DFT results

Compound, Theory, Remark, Reaction energy (each species adsorbed separately) [eV]
Al(CH₃)(ads) → Al(ads) + CH₃(ads) on Ru(101̄5), optB88-vdW//rev-vdW-DF2, this method puts whole depositions too far uphill, -0.28